Calculated properties

Task: estimate the HSE06-D3(BJ)//r2SCAN+rVV10 with a CCSD(T) cluster correction result for the reaction GeCl3* + H* → GeCl2* + HCl(g) (elimination from an adsorbed fragment; the group's Cl leaves with the other site's H, and its Ge atom bonds to that site) at two bonded surface atoms (Ge-GeCl3 and Ge-H) on otherwise H-terminated Si(110) (1.25 nm² cell) (remark: not checked against measurements).
Answer: E(separated products) − E(initial state) 2.11 eV, surface reaction energy before desorption of the gaseous product 1.88 eV and volatile by-product desorption energy 0.23 eV

Q: What does RPBE//rev-vdW-DF2 give for the elementary step SiH3Cl(ads) → SiH2Cl(ads) + H(ads) on CsCl-structured RuSi(110) terminated by both Ru and Si, at a trimethylenemethane precoverage of 2.1 nm⁻² (0.97 nm² cell, tmm: trimethylenemethane) (remark: not checked against measurements; it may split as it lands)?
A: The reaction energy for separately adsorbed reactants and products is -0.15 eV.

Task: estimate the rev-vdW-DF2//r2SCAN+rVV10 result for the reaction Zn(CH3)2(g) → ZnCH3* + CH3* (dissociative adsorption) at two atoms of one trimer (bare As and bare As) on bare InAs(111)B-(2×2) (1.92 nm² cell) (remark: not checked against measurements; other bonds change too).
Answer: reaction energy ΔE, separated reactants → product -0.10 eV

Task: estimate the rev-vdW-DF2 on r2SCAN+rVV10 geometries result for the reaction Si-O + HF → Si-F + H-O of one molecule with one Si-O bond in amorphous CaMgSi2O6 (at one 1.65 Å bond picked as typical, with the attacked Si bonded to 4 O, and the leaving O to 2 Si at an angle of 121° to the bond) (remark: the same calculation in r2SCAN+rVV10 missed its lab check on reaction energies; a learned potential made the glass; other bonds change too; the search is unsure in glasses with a metal).
Answer: energy change on reaction, starting from the free gas and the gas-free glass (negative when favoured) 0.42 eV

Task: estimate the optB88-vdW//rev-vdW-DF2 result for the surface reaction NiCl2(ads) → NiCl(ads) + Cl(ads) on Al/Ni-terminated NiAl(110) initially covered with CH3CH(CH2)CH3 at 3.2 per nm² (0.94 nm² cell) (remark: this method puts whole depositions too far uphill; it may split as it lands).
Answer: reaction energy for separately adsorbed reactants and products -0.24 eV

Q: What does optB88-vdW//rev-vdW-DF2 give for the formation of CH3O* and H* from CH3OH* on the Ru(10-15) slab with Cp preadsorbed at a surface density of 1.8 nm⁻² (1.69 nm² cell) (remark: not checked against measurements)?
A: The reaction energy for separately adsorbed reactants and products is -0.88 eV.

Task: estimate the rev-vdW-DF2 result for the elementary step (CH3)2NNH2* + * → CH3N(CH3)NH* + H* on Pt(111) (remark: not checked against measurements).
Answer: reaction energy for separately adsorbed reactants and products -0.01 eV

Task: estimate the optB88-vdW//rev-vdW-DF2 result for the reaction Zr(CH3)F3* + H* → ZrF3* + CH4* on Al-terminated D023-ZrAl3(110) (remark: this method puts whole depositions too far uphill).
Answer: reaction energy for separately adsorbed reactants and products 0.46 eV

Q: What does PBE0-D3(BJ) on r2SCAN+rVV10 geometries give for the reaction Si-C + HCl → Si-Cl + H-C of one molecule with one Si-C bond in hydrogenated amorphous silicon carbonitride (a-SiCN:H, 21 at.% H, Si46N32C26H28 cell) (lowest found in a search over such bonds) (remark: the same calculation in r2SCAN+rVV10 missed its lab check on reaction energies; the glass is a bond-switching model; this glass's gap and easiest reactions may be those of defects; may be too high, as the bonds picked for it gave no value)?
A: The energy change on reaction, starting from the free gas and the gas-free glass (negative when favoured) is -1.50 eV.

Task: estimate the RPBE//rev-vdW-DF2 result for Si2H6(ads) → SiH3SiH2(ads) + H(ads) on Mo(321) at a Cl precoverage of 7.2 nm⁻² (1.11 nm² cell) (remark: not checked against measurements; the layer rearranges into a higher form than its reference, and a lower one may exist; an adsorbed state may be short-lived; it may split as it lands; an adsorbate has partly split).
Answer: reaction energy for separately adsorbed reactants and products -1.27 eV

Q: What does rev-vdW-DF2 give for the dissociation step *CHCHCHCHCCHCH → *CHCHCCHCH + *C2H2 on the (100) facet of Rh (remark: not checked against measurements)?
A: The reaction energy for separately adsorbed reactants and products is -0.40 eV.

Q: What does PBE0-D3(BJ) on r2SCAN+rVV10 geometries give for the reaction Mg-O + HCl → Mg-Cl + H-O of one molecule with one Mg-O bond in amorphous MgSiO3 (at one 2.1 Å bond picked as typical, with the attacked Mg bonded to 5 O, and the leaving O to 1 Si and 3 Mg at angles of 89°, 94° and 141° to the bond) (remark: the same calculation in r2SCAN+rVV10 missed its lab check on reaction energies; a learned potential made the glass; other bonds change too; the search is unsure in glasses with a metal; the molecule falls apart with no barrier; includes a settling of the glass itself)?
A: The energy change on reaction, starting from the free gas and the gas-free glass (negative when favoured) is -0.23 eV.